Simulation summary

When a GaS monolayer on a polar single-layer CuGaP2Se6 substrate (√3 × √3 R30° on 1 × 1, polar layer strained to fit, switching from the away-from-GaS to the toward-GaS dipole state) is calculated with HSE06 on r2SCAN+rVV10 geometries (remark: not checked against measurements), the change in the valence band discontinuity ΔEv (GaS minus polar layer) is -0.327 eV and the change in the interlayer electrostatic potential offset (mean over GaS atoms minus mean over polar-layer atoms) is 0.315 V.